DFT results

OFR2 gives Ir₃Fe (#221) (+2.25% uniaxial strain along [110], other dimensions held) a density of states within about 0.4 eV of the Fermi energy of 1.040 states/eV per atom and a maximum site-projected spin moment of 2.743 Bohr magnetons.
r2SCAN gives LaAu4Ag (F-43m) a volumetric mass density of 13.97 g/cm^3, a mean NN distance of 2.939 Å, a lattice constant a of 7.893 Å and a ⟨dNN⟩ (Au site, 6-fold coordination) of 2.791 Å.
v2-sregTM gives ordered Ti₀.₅Zr₀.₅O₂ (#12) (-3% uniaxial strain along [001]) (remark: doubtful) an electron effective mass of 3.87 mₑ.
PBEsol predicts that Li7Mn5O12 (P2/m) (-3% biaxial strain in the (100) plane) has a density of states within about 0.4 eV of the Fermi energy of 0.262 states/eV per atom, a DOS spin polarization near EF of -98.61 %, a maximum site-projected spin moment of 2.148 Bohr magnetons, a ΔE vs. the undeformed cell of 14.81 meV per atom and an average in-plane stress (tensile positive) of -10.12 GPa.
revTPSS predicts that Mo₃Ta₄ (#139) (+2% uniaxial strain along [100]) has an atomic volume of 16.7 Å^3/atom.
r2SCANh+SOC predicts that RbIBr₂ (#166) (+1.2% uniaxial strain along [0001]) has a calculated energy gap of 2.69 eV.
PBEsol gives KNaPuCl6 (Cm) (+3% biaxial strain in the (001) plane) a net spin moment of 0.44 μ_B/atom.
r2SCAN predicts that CaCd5As4 (P-3m1) has a heat of formation of -0.42 eV/atom.
PET-MAD-S 1.6 (machine-learned potential) predicts that ZnPbMg₂Te₄ (#6) (+0.5% uniaxial strain along [100]) has an atomic volume of 34.4 Å^3/atom.
HSE06+D3 predicts that AsCl₅ (#194) has an atomic volume of 30.3 Å^3/atom.
PET-OMAD-S (machine-learned potential) predicts that Pb2SeTe (R-3m) has an atomic volume of 30.9 Å^3/atom.
PBEsol gives Gd₂BaTe₃ (#12) a net spin moment of 0.00 μ_B/atom.
PBEsol gives Hg6S4SeTe (Cm) a heat of formation of -0.18 eV/atom.
PBEsol predicts that PtTiO₄ (#10) has a volumetric mass density of 7.999 g/cm^3, a mean NN distance of 1.967 Å, a lattice constant a of 4.547 Å, a b-axis lattice constant of 3.064 Å, a lattice parameter c of 4.573 Å and a lattice angle β of the conventional cell of 90.50 deg.
HSE06 gives Cu₅Ag₂ (#139) (started as Immm) a density of states within about 0.2 eV of the Fermi energy of 0.234 states/eV per atom and a relative energy E_rel (reference: I4/mmm structure) of 0.00 meV per atom.
r2SCAN predicts that Cd2Be3S5 (I-4m2) has an atomic volume of 18.3 Å^3/atom.